Cs4IrO4 (I4/m) / HSE / theoretical band gap 2.27 eV